Calculated properties

crystal; symmetry; system; method; remark; result; experimental value
ErYFe4; F-43m, #216; -; DFT-PBE; -; cell parameter a 7.233 Å; -
IrPd2NiGe2; P-4m2; (001) surface, 19.3 Å film; DFT-PBE; -; work function 4.7 eV; -
PbSnSTe; R3m, #160; (11-20) surface, 4.3 Å thick; DFT-PBEsol; -; γ_surf 0.2 J/m2; -
Zn3O2S; Imm2, #44; (100) surface, 6.9 Å thick; DFT-PBE; -; calculated direct band gap 1.802 eV; -
Ruddlesden-Popper Ba2SnO4; I4/mmm, #139; (001) surface, 13.2 Å thick; rigid-ion Morse (force field); -; γ_surf 0.6 J/m2; -
ordered AlSb0.75As0.25; P-43m, #215; -; DFT-PBE; -; "hole eff. mass (directional harmonic avg.) 0.164 m0; G_VRH 30.93 GPa; E_VRH 77.70 GPa; max. Γ phonon freq. (computed cell) 341.9 cm⁻¹; mixing energy relative to AlSb and AlAs in the F-43m structure 23.88 meV atom⁻¹"; -
Cd2ZnS2Se; Imm2, #44; -; DFT-PBEsol; -; calculated direct band gap 1.029 eV; -
hexagonal close-packed Zr; -; (11-20) surface, 4.8 Å thick; MACE-MPA-0 (machine-learned potential); -; γ_surf 1.6 J/m2; Zr (α (hcp), P63/mmc): mean surface energy = 1.9 J/m²
Ga3Al5Sb8; Cm; neutral Al vacancy (site 3 of 4), 32-atom cell; DFT-PBE; -; calculated E_LUMO − E_HOMO 0.000 eV; -
RuIr; P4/mmm, #123; (110) surface, 9.6 Å thick; DFT (LDA); doubtful: it includes the strain energy of another functional's geometry; γ_surf 3.9 J/m2; -
ecandrewsite (ZnTiO3); -; (0001) surface, 9.2 Å thick; DFT (LDA); -; E_vac − E_VBM 6.7 eV; -
ordered Ge0.5Si0.5O2; P-421m, #113; (001) surface, 5.6 Å thick; DFT-PBEsol; -; E_vac − E_CBM 5.1 eV; -
ordered Mg0.5CdZn0.5SO; Amm2, #38; Cl_S center (next to 2 Zn), 1 out of 8; DFT-PBE; -; "cell parameter a 3.811 Å; cell length b 8.895 Å; c 9.453 Å; mean dopant–neighbour distance over the 2 closest atoms 2.449 Å; relative variation of the volume per atom 2.267 %"; -
Bi2O2Te; -; (101) film, about 8 Å thick (on the ordered crystal's own axes); PBEsol+D3(BJ); -; E_vac − E_VBM 4.1 eV; -
ordered MoS1.5Se0.5; Cm, #8; -; rev-vdW-DF2; -; calculated direct band gap 1.460 eV; -
LaB5C; P4mm, #99; -; DFT-PBE; -; lowest Γ-point phonon frequency excluding acoustic modes (imaginary reported as negative) 179.0 cm⁻¹; -